Calculated properties

Si, (001)-oriented slab, ~10 Å thick, outermost Si replaced by Pb by GGA-PBEsol → work function 3.7 eV